Hf7Ta in Im-3m by SevenNet-0 (machine-learned potential) (remark: doubtful: the cell and its end members may not have kept one structure) -> ΔE_mix vs. Im-3m Ta and Im-3m Hf 40.69 meV atom⁻¹